PrNi2B2C in I4/mmm was studied in r²SCAN, where its D_calc equals 7.08 g/cc, its decomposition energy (negative if stable) equals -19 meV per atom and its Fermi-level density of states equals 0.35 per eV per atom.